r2SCAN meta-GGA run on bcc W Σ9 (114)[1-10] symmetrical tilt grain boundary containing O, interstitial, 1.17 solute atoms per nm² finished: minimum O-W internuclear distance = 2.07 Å, Bader charge of the O solute = -1.28 e, GB expansion along the plane normal, referenced to the clean GB = 0.07 Å